DFT results

* gas-phase proton-transfer reaction RuHF4 + H2 → RuH2F3 + HF: ωB97M-V//ωB97X-D3(BJ) Eckart tunnelling correction factor at the highest transition state, 100 °C, quartet path 29000, Eckart tunnelling correction factor at the highest transition state, 200 °C, quartet path 290, Eckart tunnelling correction factor at the highest transition state, 300 °C, quartet path 30, Eckart tunnelling correction factor at the highest transition state, 400 °C, quartet path 9.4
* ferroelectric orthorhombic HfO2, Sr(Hf), total spin moment of 1 μB in the -1 charge state and 0 μB in the -2 charge state: r2SCAN meta-GGA (remark: one charge is never the lowest (negative U); such values missed their lab check) effective vibrational quantum ħΩ at charge -1 along the generalized coordinate Q between charge states -1 and -2 25 meV, relaxation energy in charge state -2, from the equilibrium geometry of charge state -1 1.36 eV, dimensionless Huang–Rhys coupling constant S for the defect relaxing in charge state -2 from its charge -1 geometry 39, effective vibrational quantum ħΩ at charge -2 along the generalized coordinate Q between charge states -1 and -2 30 meV, 0 K emission peak width (FWHM) for capture of a CBM electron by the -1 charge state 0.60 eV
* a-SiO2 with 4.1 OH/nm², reaction O-H* + O-GeH3* → (O)2GeH2* + H2 (later ligand exchange; following O-H* + Ge2H6 → O-GeH3* + GeH4; the grafted Ge is bonded to one O of the surface; GeH3 = germyl), A = 1.45 nm² per surface cell: transition-state theory on RPBE//r2SCAN+rVV10 (remark: r2SCAN+rVV10 missed its lab check on barriers; may be largely strain; one patch of a glass that a learned potential made) log10[k(100 °C)/s⁻¹] -15.1, log10[k(200 °C)/s⁻¹] -9.4, log10[k(300 °C)/s⁻¹] -5.8, log10[k(400 °C)/s⁻¹] -3.2
* Si2N2O in No. 36, B(Si)–N(O) complex, charge -1, spin 1/2, about C1 symmetry, nucleus: Si with 1 O at 1.63 Å and 3 N at 1.70 to 1.75 Å, 3.93 Å from the atom with the most spin: HSE06 hybrid DFT (remark: the isotropic part lacks core polarization) ²⁹Si HFC Axx (principal value of smallest magnitude) -6.55 MHz, ²⁹Si A-tensor principal component of second-largest magnitude -6.79 MHz, largest-magnitude principal value of the ²⁹Si hyperfine tensor -9.38 MHz